F4O2Rb2Te [I4/m] (-2.25% [100] uniaxial strain, lateral dimensions fixed) was studied in DFT-HSE06, where its optical reflectance for 589 nm light equals 3.596 %, its refractive index n (λ = 589 nm) equals 1.468, its 589 nm extinction coefficient equals 0.000, its refractive index n (λ = 193 nm) equals 1.652 and its 193 nm extinction coefficient equals 0.085.
CuGaSe4Zn2 [Pmm2] was studied in DFT-r2SCAN, where its optical reflectance for 589 nm light equals 26.89 %, its refractive index n (λ = 589 nm) equals 3.079, its 589 nm extinction coefficient equals 0.454, its refractive index n (λ = 193 nm) equals 2.229 and its 193 nm extinction coefficient equals 2.373.
Within DFT-r2SCAN, Ti2NbMn3 [P4/mmm] is found to have an optical reflectance for 589 nm light of 57.00 %, a refractive index n (λ = 193 nm) of 0.738 and a 193 nm extinction coefficient of 2.667.
AlAsPSc [I41md] was studied in DFT-PBEsol, where its optical reflectance for 589 nm light equals 57.45 %, its refractive index n (λ = 589 nm) equals 5.209, its 589 nm extinction coefficient equals 3.227, its refractive index n (λ = 193 nm) equals 1.182 and its 193 nm extinction coefficient equals 2.385.
Within vdW-DF2, MoRu5 [Cmmm] is found to have an optical reflectance for 589 nm light of 73.45 %, a refractive index n (λ = 589 nm) of 3.596, a 589 nm extinction coefficient of 5.750, a refractive index n (λ = 193 nm) of 0.618 and a 193 nm extinction coefficient of 2.397.
Within DFT-PBEsol, Au2Pd6Re [C2/m] (+1% equibiaxial strain in (010), other strain components zero) is found to have an optical reflectance for 589 nm light of 69.02 %, a refractive index n (λ = 589 nm) of 2.822, a 589 nm extinction coefficient of 4.672, a refractive index n (λ = 193 nm) of 1.125 and a 193 nm extinction coefficient of 1.624.
InAlPAs [I41md] was studied in MS-PBEl, where its optical reflectance for 589 nm light equals 47.52 %, its refractive index n (λ = 589 nm) equals 4.449, its 589 nm extinction coefficient equals 2.054, its refractive index n (λ = 193 nm) equals 1.173 and its 193 nm extinction coefficient equals 2.636.
Within MS-B86bl, Sn4PbHgSe6 [C2/m] is found to have an optical reflectance for 589 nm light of 57.91 %, a refractive index n (λ = 589 nm) of 4.814, a 589 nm extinction coefficient of 3.456, a refractive index n (λ = 193 nm) of 0.986 and a 193 nm extinction coefficient of 1.442.
Within DFT-PBEsol, Ca4WSnO8 [P4/mmm] is found to have an optical reflectance for 589 nm light of 10.53 %, a refractive index n (λ = 589 nm) of 1.902, a 589 nm extinction coefficient of 0.285, a refractive index n (λ = 193 nm) of 2.218 and a 193 nm extinction coefficient of 0.974.
Within DFT-r2SCAN, Ba2CuO3 [Immm] (+1.2% biaxial strain in the (001) plane) is found to have an optical reflectance for 589 nm light of 12.71 %, a refractive index n (λ = 589 nm) of 2.091, a 589 nm extinction coefficient of 0.166, a refractive index n (λ = 193 nm) of 2.091 and a 193 nm extinction coefficient of 0.613.
2H-tungsten telluride (+1.5% [11-20] uniaxial strain, lateral dimensions fixed) was studied in r2SCAN+rVV10, where its optical reflectance for 589 nm light equals 42.87 %, its refractive index n (λ = 589 nm) equals 4.475, its 589 nm extinction coefficient equals 1.163, its refractive index n (λ = 193 nm) equals 1.410 and its 193 nm extinction coefficient equals 2.069.
When unstrained Nb (Im-3m) is measured, the refractive index is 2.89 (at 506 nm). niobium metal [Im-3m] (+1.6% equibiaxial strain in (110), other strain components zero) was studied in AM05, where its optical reflectance for 589 nm light equals 54.64 %, its refractive index n (λ = 589 nm) equals 3.329, its 589 nm extinction coefficient equals 3.259, its refractive index n (λ = 193 nm) equals 0.677 and its 193 nm extinction coefficient equals 2.594.